r2SCAN predicts that a Zn atom (bonded to 4 O; 3.53 Å from the defect) at an O vacancy holding two H (charge +2; as one H on metal and a hydroxyl; the missing O was bonded to 1 In and 2 Zn; nearest metals Zn at 1.9 Å, In at 2.2 Å, Zn at 2.4 Å, In at 3.1 Å and Zn at 3.6 Å) in amorphous In-Ga-Zn oxide (In:Ga:Zn = 2:1:3) (remark: not checked against measurements; a learned potential made the glass; without the cell's charged background, about 0.2 eV higher per unit of positive charge; with the core hole its sign may differ) has an initial-state Zn 1s core-level binding energy shift relative to the Zn average in the defect-free film of 0.21 eV and a Zn 1s binding energy shift without final-state effects, relative to the same atom in the absence of the defect of 0.15 eV.

PBEsol ΔSCF on r²SCAN+rVV10 geometries gives an Al atom (bonded to 3 O) of gaseous triisopropoxoaluminium (Al(OiPr)3) (isolated molecule) (remark: its lab check passed, but lacked some of these elements) an Al 2p3/2 BE shift from Al with 3 bonded Cl neighbors in AlCl3 vapor of -2.69 eV.

r2SCAN predicts that an unsupported (110) film with a thickness of 3.01 nm, made of cobalt disilicide [Fm-3m] (16 monolayers) has a N(E_F) of 0.370 states/(eV atom).

PBE0-D3(BJ) predicts that the gas-phase reaction BCl2(NEt2) → BCl2 + NEt2 has a d_reactant(B-N), leaving ligand of 1.385 Å, a summed Wiberg-Mayer bond order to the departing ligand of 1.33, a relaxed stretching force constant of the bond being broken of 673 N/m, a net charge on the dissociating ligand in the undissociated reactant from Bader analysis of -0.67 e and an electronic dissociation energy to unrelaxed fragments of 547 kJ mol⁻¹.

RPBE//rev-vdW-DF2 gives the reaction 2 Ru(dmbd)(CO)3(g) + 3 SiH4(g) → Ru2Si3(s) + 4 CH3CCH(g) + 6 CO(g) + 8 H2(g) (dmbd: 2,3-dimethylbutadiene) (remark: this method missed its lab check, putting depositions too far uphill) a reaction energy (electronic) of 8.81 eV, a Gibbs free energy of reaction at 200 °C and 1 bar partial pressure of each gas of -1.05 eV, a Gibbs free energy of reaction at 300 °C and 1 bar partial pressure of each gas of -2.84 eV and a Gibbs free energy of reaction at 400 °C and 1 bar partial pressure of each gas of -4.64 eV.

r²SCAN+rVV10 predicts that the reaction BuNH2 → C4H10N* + H* (by C-H scission, with the H going to the surface's N; BuNH2 = butylamine) on TiN(100) (clean surface) (1.16 nm² surface unit cell) (remark: not checked against measurements) has a reaction energy to the adsorbed products, relative to the separated reactants of -0.07 eV.

HISS predicts that nitrogen incorporated in place of oxygen in an amorphous In-Ga-O network (In-to-Ga ratio of 1 to 5) (O site with Ga nearest neighbors at 1.89, 1.93, 2.06 and 2.28 Å before doping, E_C − E_F = 0, energies referred to ½N2 and ½O2) (remark: a learned potential made the glass; not checked against measurements, and a related check on crystals missed; a single hole may be bound too weakly; one site in one model) has a charged-state formation energy (q = 0) of 5.10 eV.

ωB97M-V//ωB97X-D3(BJ) gives the gas-phase dissociation MoO2(acac) → MoO2 + acac (acac: acetylacetonato) (remark: not checked against measurements) a bond cleavage energy at 0 K of 5.22 eV.

transition-state theory on r²SCAN+rVV10 gives the reaction C4H10O3P* → C4H10O2P* + O* at a full inhibitor layer of butylphosphonic acid (bound by BuPO3H2 → PC4H10O3* + ½ H2; 5.4 per nm²) on bare Cu(111) (1.48 nm² cell) (remark: this method missed its lab check on layers' densities and losses; other bonds change too) an Arrhenius E_a,fwd at 250 °C of 2.31 eV, a log10(A/s⁻¹) for the forward reaction at 250 °C of 13.2, a common logarithm of the forward-reaction rate coefficient in s⁻¹ at 250 °C of -9.1 and a log10 of the forward rate per site in s⁻¹ at 250 °C, ignoring the reverse reaction of -9.1.

LC-ωPBE-D3(BJ)/SMD//B3LYP-D4 gives aqueous-phase scission of the aluminum–antimony bond in Al(OH)2(H2O)-SbH2 (a molecular model for AlSb) by H3PO4 (1 M etchant, 3 more waters treated explicitly, bond from the metal to the incoming group forms first) (remark: this method missed its lab check; the metal has fewer neighbors than in many solids, so may react far more easily than its film; the metal may hold too few waters; ωB97M-V's barriers on metals are below measured ones) an effective activation Gibbs energy at 25 °C (maximum rise above the lowest preceding minimum, reactants included) of 41.0 kJ mol⁻¹ and a log₁₀(k_TST/s⁻¹) per bond (25 °C, [etchant] = 1 M) of 5.6.

B2GP-PLYP-D3(BJ)//ωB97X-D3(BJ) gives gas-phase dissociative attachment (e + Co(NO) → NO + Co⁻) (remark: not checked against measurements; the double hybrid and the other functionals disagree; a ground state's spin is unsure; lacks the spin-orbit correction) a thermochemical reaction threshold ΔE(0 K) of -0.38 eV.

r2SCAN gives an interstitial Ru atom (Ru_i) in B-niobium(V) oxide (remark: this charge state isn't settled) a nearest-neighbour Ru–O distance, charge state +1 of 2.04 Å.

RPA@PBEsol//r²SCAN+rVV10 predicts that pyridine adsorbed on hydroxylated monoclinic HfO2(-111), with 2.3 terminal OH, 2.3 bridging OH and 2.3 H2O per nm² (molecular adsorbate, areal density 0.76 nm⁻²) (remark: not checked against measurements) has a ΔE_ads (negative means binding) of -1.10 eV.

transition-state theory on PBEsol gives a single Mn adatom on clean GaN(10-10) (remark: the same calculation in r2SCAN+rVV10 missed its lab check on barriers; a lower route may have been missed; the prefactor is assumed, and may be tenfold off) a per-path rate constant for hopping in the lowest-barrier direction at 25 °C of 17000 s⁻¹, a per-path rate constant for hopping in the lowest-barrier direction at 100 °C of 1.1e+06 s⁻¹, a per-path rate constant for hopping in the lowest-barrier direction at 250 °C of 1.4e+08 s⁻¹ and a per-path rate constant for hopping in the lowest-barrier direction at 400 °C of 2.2e+09 s⁻¹.

ωB97M-V/SMD//B3LYP-D4 gives aqueous-phase scission of the silicon–oxygen bond in Si(OH)3-OSi(OSiH3)3 (a molecular model for SiO2) by the F⁻ ion (plus 3 explicit H2O, etchant conc. 1 M, proceeding associatively) (remark: this method missed its lab check) an effective activation Gibbs energy at 25 °C (maximum rise above the lowest preceding minimum, reactants included) of 44.5 kJ mol⁻¹, a log₁₀(k_TST/s⁻¹) per bond (25 °C, [etchant] = 1 M) of 5.0 and a log10 of the dilute-limit bimolecular TST rate constant per bond in M⁻¹ s⁻¹ at 25 °C of 5.0.

rev-vdW-DF2 predicts that the Mo(CO)5* fragmentation step giving Mo(CO)4* + CO* on an Mo(111) slab (remark: this method puts whole depositions too far uphill) has a Δ_rE for separately adsorbed species of -0.93 eV.